DFT results

Task: estimate the PET-OMat-S (machine-learned potential) result for V2CoAl in Immm.
Answer: V/N 12.6 Å³/atom

Task: estimate the B3LYP result for PbSe in R3m.
Answer: calculated lowest direct bandgap 2.568 eV
Experimentally, PbSe (rocksalt, Fm-3m) has a smallest direct gap of 0.29 eV (300 K).

Q: What does GGA-PBEsol give for LuCu7O12 in Im-3?
A: The formation energy per atom is -0.91 eV/atom.

Task: estimate the GGA-PBEsol result for Cd2Sn2HgTe5 in P1.
Answer: ρ 7.604 g/cm3 and average distance from each atom to its closest neighbor 3.011 angstrom

Task: estimate the GGA-PBEsol result for NbCd3 in Pm-3m.
Answer: calculated band-gap energy 0.00 eV

Q: What does AM05 give for Mg3ZnIn2P2N8 in P1 (on the lattice of Mg3ZnGa2P2N8)?
A: The average electron effective mass is 0.33 m0.

Task: estimate the PET-MAD-S 1.6 (machine-learned potential) result for MgZn2WN4 in I-42m.
Answer: frequency of the lowest Γ-point optical mode (negative values denote imaginary frequencies) 169.7 cm^-1

Q: What does GGA-PBEsol give for CuMoO4-III in P-1 (remark: not the ground state)?
A: The B_0 is 96 GPa.
Experiment gives it a bulk modulus of 62 GPa (α, third-order Birch-Murnaghan fit, B' = 5.1, high-pressure powder XRD).

Task: estimate the WC result for Sc4FePd in P4/mmm.
Answer: DOS near E_F (about ±0.2 eV) 0.860 states/eV per atom

Task: estimate the GGA-PBEsol result for Tl2LiMnH6 in P-3m1 (remark: without LO-TO splitting).
Answer: highest Γ-point phonon frequency 1627 cm^-1

Task: estimate the r²SCAN result for Sr2LaFe3O9 in P-3m1.
Answer: formation energy per atom -2.48 eV/atom

Q: What does PET-OMAD-S (machine-learned potential) give for Sc5CN4 in I4/m?
A: The frequency of the lowest Γ-point optical mode (negative values denote imaginary frequencies) is 245.1 cm^-1.